First-principles data

[DFT (PBEsol)] VMo₄ (010) surface (C2/m), 6.6 Å thick film: electron work function = 4.82 eV
[HSE12] Cr₈N (100) surface (P4₂/mnm), 12.4 Å thick film: electron work function = 4.72 eV
[DFT-LDA] BaYPt₂ (110) surface (P4/mmm), 7.5 Å thick film: electron work function = 2.95 eV
[r2SCAN meta-GGA] Ir3Ni (Pmmm), (110) surface, 4.4 Å film: electron work function = 5.36 eV